formula & space group & system & functional & calculated band gap [eV] & lab value \\
\hline
GeI2 & - & freestanding sheet, in the SnI2 lattice & HSE06 & 2.5 & - \\
ordered In0.5Al1.5O3 & No. 146 & - & PBE0@PBE & 6.2 & - \\
Ge2SSe & - & sheet, +2% biaxial strain in its plane & HSE06 & 1.7 & - \\
ordered MoSe0.25Te1.75 & No. 156 & (0001) plane strained biaxially by +1% & PBE & 0.3 & - \\
ReO3-type WO3 & - & - & GW (G0W0@PBE) & 0.9 & WO3 (P21/c): band gap = 2.6 eV \\
ZnPb & No. 187 & in the CdPb lattice & revTPSS & 0.0 & - \\
Pb4SSe3 & P-6m2 & - & r²SCANh & 1.9 & - \\
rocksalt AgCl & - & initially P21/m & HSE06@PBE & 2.3 & band gap = 3.3 eV (rock-salt, indirect) \\
TiMo3Se4Te4 & No. 156 & - & PBE+D3(BJ) & 0.0 & - \\
Na8Ti3SnO12 & No. 5 & - & HSE03 & 4.4 & - \\
InAlN2 & P3m1 & - & PBE0 & 2.8 & Al0.5In0.5N (alloy, wurtzite, P63mc): optical gap = 2.56 eV (film, sputtered on sapphire, degenerate n-type 10^20-10^21 cm-3, Burstein-Moss shifted) \\
rhombohedral LiNbO3 & No. 161 & -1.5% strain along [11-20], no Poisson relaxation & HSE06@PBE & 5.5 & unstrained LiNbO3 (R3c): optical gap = 3.78 eV (single crystal, indirect, non-reduced crystal, optical absorption) \\